formula  space group  case  theory  result
ZrReS₄ (zirconium rhenium sulfide)  P6̄m2  (0001)-plane biaxial strain: +0.5%  vdW-DF  calculated VBM–CBM gap 0.00 eV
MnMo₃P₄ (manganese molybdenum phosphide)  P6̄m2  at p = 5 GPa  revPBE  magnetic moment per atom 0.08 μ_B/atom
alpha-BeCl2  Ibam  +3.6% biaxial strain in the (001) plane, other dimensions held  LDA  directional harmonic mean hole mass ⟨1/m_h*⟩⁻¹ 2.936 m_e; elastic strain energy 3.430 meV per atom; average in-plane stress (tensile positive) 0.636 GPa
Cd5 Pb1 S3 Se3  Cm  -  PBEsol  minimum distance from Pb to its nearest neighbors 2.741 Å; maximum first-shell Pb–neighbour separation r_max 2.921 Å